Sr2ZnSi2O7 [P-421m], holes by r2SCAN with spin–orbit coupling -> Seebeck coefficient S at T = 300 K and doping concentration 1e+21 cm⁻³ 74 μV K⁻¹
YWC2 (yttrium tungsten carbide) [#62], n-type carriers by HSE06 with spin–orbit coupling -> Seebeck coefficient S at T = 300 K and doping concentration 1e+18 cm⁻³ 0 μV K⁻¹, Seebeck coefficient S at T = 300 K and doping concentration 1e+19 cm⁻³ 0 μV K⁻¹, Seebeck coefficient S at T = 300 K and doping concentration 1e+20 cm⁻³ 0 μV K⁻¹, Seebeck coefficient S at T = 300 K and doping concentration 1e+21 cm⁻³ 1 μV K⁻¹